## gaseous AlH2(tBu), name: (tert-butyl)dihydridoaluminium
CCSD(T)//ωB97X-D3(BJ) results
ionisation energy (vertical): 9.08 eV
adiabatic ionisation energy: 8.18 eV

## gaseous GeMe3(OSiH3), name: trimethyl(siloxy)germane
ωB97M-V//ωB97X-D3(BJ) results
remark: not checked against measurements
ionisation energy (vertical): 9.98 eV
adiabatic ionisation energy: 9.22 eV

## gaseous HfF4(CO), name: carbonyltetrafluorohafnium
PBE0-D3(BJ)//ωB97X-D3(BJ) results
remark: not checked against measurements
ionisation energy (vertical): 13.62 eV
EA (adiabatic): 1.30 eV
anion vertical electron detachment energy (VEDE): 2.63 eV

## gaseous HfF4(OH2), name: aquatetrafluorohafnium
ωB97M-V//ωB97X-D3(BJ) results
remark: not checked against measurements; probably too low, as the hole spreads too widely
ionisation energy (vertical): 13.83 eV

## gaseous InMe(Me-amd), name: (N,N'-dimethylacetamidinato)(methyl)indium
PBE0-D3(BJ)//ωB97X-D3(BJ) results
remark: not checked against measurements
ionisation energy (vertical): 6.45 eV
adiabatic ionisation energy: 5.39 eV
vertical electron affinity: 0.59 eV
EA (adiabatic): 1.14 eV
anion vertical electron detachment energy (VEDE): 1.47 eV

## gaseous LaOBr, name: bromooxolanthanum
B2GP-PLYP-D3(BJ)//ωB97X-D3(BJ) results
remark: not checked against measurements
ionisation energy (vertical): 9.28 eV
adiabatic ionisation energy: 9.06 eV
vertical electron affinity: 1.00 eV
EA (adiabatic): 1.06 eV
anion vertical electron detachment energy (VEDE): 1.11 eV

## gaseous SiH3(OtBu), name: (tert-butoxy)silane
B2GP-PLYP-D3(BJ)//ωB97X-D3(BJ) results
remark: not checked against measurements
ionisation energy (vertical): 10.23 eV
adiabatic ionisation energy: 9.49 eV

## gaseous TeCl(NEtMe), name: chloro(ethylmethylamido)tellurium
PBE0-D3(BJ)//ωB97X-D3(BJ) results
remark: not checked against measurements
ionisation energy (vertical): 8.10 eV
vertical electron affinity: 0.26 eV
EA (adiabatic): 1.52 eV
anion vertical electron detachment energy (VEDE): 2.84 eV

## gaseous Sn(OMe), name: methoxotin
PBE0-D3(BJ)//ωB97X-D3(BJ) results
remark: not checked against measurements
ionisation energy (vertical): 6.76 eV
adiabatic ionisation energy: 6.45 eV
vertical electron affinity: 0.84 eV
EA (adiabatic): 1.00 eV
anion vertical electron detachment energy (VEDE): 1.07 eV

## gaseous SnH, name: tin monohydride
r2SCAN-D4//ωB97X-D3(BJ) results
remark: not checked against measurements
ionisation energy (vertical): 7.46 eV
adiabatic ionisation energy: 7.47 eV
vertical electron affinity: 1.30 eV
EA (adiabatic): 1.32 eV
anion vertical electron detachment energy (VEDE): 1.31 eV

## gaseous SeOF3, name: trifluorooxoselenium
CCSD(T)//ωB97X-D3(BJ) results
remark: not checked against measurements
ionisation energy (vertical): 11.92 eV
adiabatic ionisation energy: 10.02 eV
vertical electron affinity: 4.09 eV
anion vertical electron detachment energy (VEDE): 5.83 eV

## gaseous Ni(C2Me2)(CO)2, name: (2-butyne)dicarbonylnickel
r2SCAN-D4//ωB97X-D3(BJ) results
remark: not checked against measurements; the double hybrid and the other functionals disagree
ionisation energy (vertical): 7.98 eV
adiabatic ionisation energy: 7.89 eV

## gaseous PtBr(CO), name: bromo(carbonyl)platinum
B2GP-PLYP-D3(BJ)//ωB97X-D3(BJ) results
remark: not checked against measurements
ionisation energy (vertical): 9.72 eV
adiabatic ionisation energy: 9.54 eV
anion vertical electron detachment energy (VEDE): 3.93 eV

## gaseous SiF(NMe2), name: (dimethylamido)fluorosilicon
PBE0-D3(BJ)//ωB97X-D3(BJ) results
remark: not checked against measurements
ionisation energy (vertical): 9.19 eV
adiabatic ionisation energy: 8.75 eV

## gaseous NiCp2, name: bis(cyclopentadienyl)nickel
PBE0-D3(BJ)//ωB97X-D3(BJ) results
ionisation energy (vertical): 6.77 eV

## gaseous Ti(OMe), name: methoxotitanium
ωB97M-V//ωB97X-D3(BJ) results
remark: not checked against measurements; a ground state's spin is unsure
ionisation energy (vertical): 6.19 eV
adiabatic ionisation energy: 6.04 eV
vertical electron affinity: 0.69 eV
EA (adiabatic): 0.77 eV